DFT results

With LAK on r2SCAN geometries, we obtain for a Ga atom (bonded to 4 O; 2.56 Å from the defect) at interstitial H (charge +1; as a hydroxyl; nearest metals Ga at 2.3 Å, Zn at 2.4 Å, Zn at 2.5 Å, Ga at 2.6 Å and Zn at 3.2 Å) in melt-quenched amorphous InGaZnO4 (quench rate 3 K/ps) (remark: such values missed their lab check; a learned potential made the glass) a ⁷¹Ga quadrupole coupling C_Q (eQV_zz/h) of 31.0 MHz.